Q: What does DD-r2SCANH give for orthorhombic Ba2Lu2O5 [No. 46]?
A: The calculated largest eigenvalue gap in the neighborhood of the Fermi level is 4.940 eV and the calculated highest occupied to lowest unoccupied eigenvalue gap is 4.940 eV.

Task: estimate the vdW-DF2 result for triclinic Ba2Al3 [No. 2].
Answer: mean density of states in a window of roughly ±0.4 eV centred on EF 0.626 states/eV per atom

Q: What does optPBE-vdW give for a neutral vacancy on the Li sublattice (V_Li) in tetragonal CsLiMgS2 [No. 119] (25-atom cell, from the pure elements) (remark: doubtful: it includes the strain energy of another functional's geometry)?
A: The defect formation enthalpy ΔHf is 3.48 eV.

Task: estimate the r2SCAN+SOC result for a (100) slab of tetragonal MgAuCu2 [No. 139] (3.9 Å film).
Answer: work function 4.03 eV

Q: What does PET-OMat-S (machine-learned potential) give for a neutral vacancy on the P sublattice (V_P) in monoclinic Y4SnPTe2 [No. 10] (32-atom cell, from the pure elements)?
A: The defect formation enthalpy ΔHf is 4.02 eV.

Task: estimate the HSE result for an In dopant on a Ge site (In_Ge) in hexagonal Ti4GeN3 [No. 194] (25% In).
Answer: mean density of states in a window of roughly ±0.4 eV centred on EF 0.329 states/eV per atom

Q: What does GGA-PBEsol give for a (110) slab of cubic CrMnRuAs [No. 216] (8.3 Å film) (remark: doubtful)?
A: The mean density of states in a window of roughly ±0.2 eV centred on EF is 0.885 states/eV per atom, the spin polarisation near the Fermi level is 32.61 % and the largest on-site spin moment is 3.217 μ_B.

Q: What does GGA-PBEsol give for an Ir dopant on a Co site (Ir_Co) (site 7 of 7) in trigonal Fe5Co7 [No. 156] (4.76% Ir) (remark: doubtful)?
A: The lattice parameter along the a axis is 2.455 Å, the length of lattice vector c is 24.02 Å, the mean dopant-site bond length (CN = 12) is 2.470 Å and the change in cell volume per atom is 1.523 %.

Q: What does HSE give for monoclinic Cs2RbI3Br6 [No. 12] (remark: doubtful)?
A: The hole eff. mass (directional harmonic avg.) is 1.559 m₀.

Task: estimate the r²SCAN result for a (100) slab of orthorhombic Sb2OS2 [No. 36] (3.9 Å film) (remark: doubtful: the cells may differ in a second way, such as a distortion that only some of them made, so their differences needn't come from the stated change).
Answer: EA 4.03 eV

Task: estimate the OFR2 result for monoclinic Ba3ZnNi2O6 [No. 5].
Answer: calculated Eg 0.61 eV

Task: estimate the HSE result for a (010) slab of monoclinic CaScCuSe3 [No. 11] (7.7 Å film).
Answer: average nearest-neighbor distance 2.533 Å, slab thickness between the outermost nuclei 7.375 Å and smallest interatomic separation 2.362 Å

Task: estimate the GGA-PBEsol result for tetragonal Ca3PBrCl2 [No. 123].
Answer: average ε∞ 4.844 and static refractive index n(0) averaged over directions 2.201

Q: What does optB88-vdW give for a (11-20) slab of trigonal Al4PAsSb2 [No. 156] (4.1 Å film)?
A: The EA is 3.74 eV.

Q: What does HSE give for a (110) slab of tetragonal Mg2ScZn [No. 99] (8.9 Å film) (remark: doubtful)?
A: The mean density of states in a window of roughly ±0.2 eV centred on EF is 0.546 states/eV per atom.

Q: What does r²SCAN give for a neutral vacancy on the Mg sublattice (V_Mg) (next to 2 S and 2 Se) in monoclinic Mg3Pb3S4Se2 [No. 5] (36-atom cell)?
A: The mean outward NN displacement Δr around the defect is 0.190 Å and the largest displacement of a host atom is 0.436 Å.